The etch step (*Ge)3GeI + I2(g) → (*Ge)2GeI2 + *GeI (I2 breaking the Ge-Ge back bond) on Ge(111), with one H on each top Ge atom (1.25 nm² cell) was studied in r²SCAN+rVV10 (remark: this method missed its lab check on barriers; a lower path may exist; other bonds change too), where its activation energy from the adsorbed state equals 1.94 eV, its energy of the transition state relative to the isolated reactants equals 1.51 eV and its overall energy barrier (largest energy rise from any state to any later state) equals 1.94 eV.